1. Al(N(CH3)2)(Me-amd) adsorbed on Al-terminated Ni2Al3(10-11), Me-amd: N,N'-dimethylacetamidinate: rev-vdW-DF2 C-C bond length within the adsorbate 1.52 Å